Q: What does DFT-PBE give for a (10-10)-oriented ZrVC2 surface (#166) (t_film = 4.5 Å) (remark: doubtful: it includes the strain energy of another functional's geometry)?
A: The γ_surf is 3.47 J/m2.